First-principles data

| Compound | Symmetry | Functional | Calculated band gap Eg [eV] |
|---|---|---|---|
| CaReCN | P63mc | DFT-PBE | 0.0 |
| tetragonal Cs₂CuHCl₆ | P4₂/mnm, #136 | r2SCAN+rVV10 | 1.0 |
| monoclinic KCuCO₃ | P2₁/m, #11 | DFT-HSE06 | 3.3 |
| RbLiSiF6 | P63mc | DFT-r2SCAN | 8.5 |